First-principles data

* In2ZnMgF6 (space group Fm-3m, #225): DFT (r2SCAN) 2p orbital population per F atom (occupied states) 5.7, band center ε_2p − E_VBM of occupied F states -4.64 eV
* ZnNiSb2 (space group P-3m1, #164): DFT (r2SCAN) distance between the nearest nickel and zinc atoms 2.55 Å, distance between the nearest nickel and antimony atoms 2.66 Å
* C2H12ClNNa2O8P2 (space group P21/m, #11): r2SCAN+rVV10 46 component of the elastic stiffness tensor in Voigt notation -1.4 GPa
* Bi2NiZr6 (space group P-62m, #189): DFT (r2SCAN) average interband ε₂ between 800 and 2500 nm 32
* Co2Ti3Zr4 (space group C2/m, #12): DFT (r2SCAN) main component Vzz of the EFG tensor at Co 6.53 ×10²¹ V/m², Co quadrupolar asymmetry parameter ηQ 0.36, Co quadrupolar coupling constant CQ (absolute value) 66.3 MHz, highest zero-field quadrupole resonance frequency of the Co nuclei 14.0 MHz
* Rb2HfBr4Cl2 (space group C2/m): r2SCAN+rVV10 main component Vzz of the EFG tensor at Cl 4.65 ×10²¹ V/m², Cl quadrupolar asymmetry parameter ηQ 0.12, Cl quadrupolar coupling constant CQ (absolute value) 9.18 MHz, highest zero-field quadrupole resonance frequency of the Cl nuclei 4.60 MHz
* Ga3Pt4IrLa2 (space group P-4m2, #115): DFT (r2SCAN) DOS at EF with SOC 0.70 per eV per atom
* SrTe3O8 (space group P42/m, #84): DFT (r2SCAN) 11 component of the elastic stiffness tensor in Voigt notation 133 GPa, 12 component of the elastic stiffness tensor in Voigt notation 79.2 GPa, 13 component of the elastic stiffness tensor in Voigt notation 37.0 GPa, 33 component of the elastic stiffness tensor in Voigt notation 341 GPa, 44 component of the elastic stiffness tensor in Voigt notation 6.8 GPa, 66 component of the elastic stiffness tensor in Voigt notation 65.0 GPa
* PtCu6Zn2 (space group C2/m): DFT (r2SCAN) 44 component of the elastic stiffness tensor in Voigt notation 80.3 GPa, 55 component of the elastic stiffness tensor in Voigt notation 47.0 GPa, 66 component of the elastic stiffness tensor in Voigt notation 74.0 GPa, 15 component of the elastic stiffness tensor in Voigt notation 28.6 GPa, 25 component of the elastic stiffness tensor in Voigt notation 5.4 GPa, 35 component of the elastic stiffness tensor in Voigt notation -37.6 GPa
* V2AlScO6 (space group P1, #1): r2SCAN+U 11 component of the elastic stiffness tensor in Voigt notation 365 GPa, 12 component of the elastic stiffness tensor in Voigt notation 175 GPa, 13 component of the elastic stiffness tensor in Voigt notation 142 GPa, 22 component of the elastic stiffness tensor in Voigt notation 360 GPa, 23 component of the elastic stiffness tensor in Voigt notation 142 GPa, 33 component of the elastic stiffness tensor in Voigt notation 335 GPa
* Cu8BaAs4 (space group I4/m, #87): DFT (r2SCAN) 11 component of the elastic stiffness tensor in Voigt notation 144 GPa, 12 component of the elastic stiffness tensor in Voigt notation 70.5 GPa, 13 component of the elastic stiffness tensor in Voigt notation 53.0 GPa, 33 component of the elastic stiffness tensor in Voigt notation 138 GPa, 44 component of the elastic stiffness tensor in Voigt notation 35.7 GPa, 66 component of the elastic stiffness tensor in Voigt notation 22.7 GPa
* Ga2InAu2 (space group P63/mmc, #194): DFT (r2SCAN) ⟨V_Bader⟩(Au) 24.6 Å³, ⟨V_Bader⟩(In) 18.9 Å³, ⟨V_Bader⟩(Ga) 16.3 Å³
* Mo6Ta5Zr (space group Immm, #71): DFT (r2SCAN) ε′(633 nm) -2.6, Im(ε) at 633 nm 15
* C8H5NO6 (space group C2/c, #15): r2SCAN+rVV10 formation energy relative to the convex hull 345 meV per atom, cohesive energy per atom 5.21 eV/atom, volumetric mass density 1.69 g/cm3
* In3PdRh2 (space group P-3m1, #164): DFT (r2SCAN) bulk resistivity times mean free path along the axis where the product is largest 20.1 ×10⁻¹⁶ Ω m²
* ScMg2PN4 (space group Pmn21, #31): DFT (r2SCAN) Sc quadrupolar coupling constant CQ (absolute value) 21.4 MHz, highest zero-field quadrupole resonance frequency of the Sc nuclei 4.17 MHz, main component Vzz of the EFG tensor at P 0.54 ×10²¹ V/m², P quadrupolar asymmetry parameter ηQ 0.72
* Rh2NiY2Si3 (space group Amm2, #38): DFT (r2SCAN) R at λ = 450 nm 42 %, R at λ = 550 nm 50 %, R at λ = 633 nm 53 %, R at λ = 650 nm 54 %
* ScFeRbS3 (space group Cmcm, #63): DFT (r2SCAN) net spin moment 0.0 μB per atom
* C5H4CuN2O4 (space group P21/c, #14): r2SCAN+rVV10 3d orbital population per Cu atom (occupied states) 9.2, band center ε_3d − E_VBM of occupied Cu states -2.42 eV, 2p orbital population per C atom (occupied states) 2.3, band center ε_2p − E_VBM of occupied C states -6.21 eV, 2p orbital population per O atom (occupied states) 4.7, band center ε_2p − E_VBM of occupied O states -4.84 eV
* B2 ScCu (space group Pm-3m): DFT (r2SCAN) ⟨V_Bader⟩(Sc) 11.6 Å³, ⟨V_Bader⟩(Cu) 22.3 Å³
* IrRhCaP2 (space group P3221, #154): DFT (r2SCAN) energy spacing of the two uppermost valence bands 0.17 eV
* Hf2V3Ga4 (space group P21/c): DFT (r2SCAN) atomic volume 16 Å³ per atom
* Ta5Te8 (space group C2/m, #12): r2SCAN+rVV10 distance between the nearest tantalum and tellurium atoms 2.72 Å
* YPSe3S (space group P-1): r2SCAN+rVV10 m*e (∥ layers) 0.67 m_0, conduction-band density-of-states effective mass 1.5 m_0, conduction-band effective DOS at 300 K 4.6e+19 cm^-3, energy separation between the two lowest conduction bands 0.47 eV, effective mass of holes 1.3 m_0, in-plane effective mass of holes 1.3 m_0